According to r2SCAN, CsMnIrH₆ (P2₁/c) has a ΔE_f of -0.35 eV atom⁻¹.

According to r2SCAN, Ta3Mn3C (P4/mmm) has a ΔE_f of -0.16 eV atom⁻¹.

At the r2SCAN level, LaInGa₂O₆ (Pmc2₁) shows a ΔE_f of -2.39 eV atom⁻¹.

According to r²SCAN+U+rVV10, Fe3TaO7 (C2/m) has a ΔE_f of -2.01 eV atom⁻¹.